Calculated properties

At the BEEF-vdW level, rhombohedral AlCo₃Ag (R3m) shows an average volume per atom of 13 Å^3/atom.
At the DFT-PBEsol level, Nb5Mn4Rh (P4/mmm) shows an average volume per atom of 14 Å^3/atom.